r2SCAN run on Ca2La3Pd2 (C2/m, no. 12) finished: mean Bader charge on calcium atoms = 1.17 e, mean Bader charge on lanthanum atoms = 0.61 e, mean Bader charge on palladium atoms = -2.09 e
r²SCAN+U+rVV10 run on CuSO4 (P2_1/m, no. 11) finished: mean Bader charge on copper atoms = 1.29 e, mean Bader charge on sulfur atoms = 4.01 e, mean Bader charge on oxygen atoms = -1.33 e
r2SCAN run on PtCuAl (C2/m) finished: mean Bader charge on platinum atoms = -2.05 e, mean Bader charge on copper atoms = -0.01 e, mean Bader charge on aluminum atoms = 2.06 e
r2SCAN run on SrAu9Sn2 (R-3m) finished: mean Bader charge on strontium atoms = 1.53 e, mean Bader charge on gold atoms = -0.28 e, mean Bader charge on tin atoms = 0.49 e